Computed values

* Si(100)-2×1 surface saturated with H–Si–Si–OH dimers, all oriented the same way within a row, surface Si atom (bonded to O and Si, and to 2 F and N of the adsorbate; 0.4 Å below the adsorbate-free surface's top heavy atom) beside reacted NF3 (split into N (on Si) and 3 × F (on Si)), coverage 0.85 × 10¹⁴ cm⁻²: r2SCAN+rVV10 (remark: other products may be lower) bond length Si-O 1.68 Å, bond length Si-Si 2.52 Å, shortest bond length Si-F (to the adsorbate) 1.61 Å, longest bond length Si-F (to the adsorbate) 1.68 Å, bond length Si-N (to the adsorbate) 1.84 Å